Computed values

* Ag2CuSiTe4 (I-42m), [001] axis strained uniaxially by +3%: DFT-LDA density of states within about 0.2 eV of the Fermi energy 0.459 states/eV per atom
* FrBiBr6 (R-3), +0.75% biaxial strain in the (11-20) plane: r²SCAN volume 38 A^3/atom
* Al4BSb5 (R3m): optB86b-vdW (remark: doubtful: it includes the strain energy of another functional's geometry) formation energy from the elements 0.1 eV per atom
* TiNiIn (P63/mmc): PET-OMat-S (machine-learned potential) softest optical mode frequency at q = 0 (negative if unstable) 80.12 cm⁻¹